DFT results

When LaMg2Ni (space group Cmcm) is calculated with hybrid DFT (HSE06), the density of states within about 0.2 eV of the Fermi level is 0.433 states/eV per atom. When Hg2P2Ra (space group P-3m1) is calculated with hybrid DFT (HSE06), the density of states within about 0.2 eV of the Fermi level is 0.036 states/eV per atom.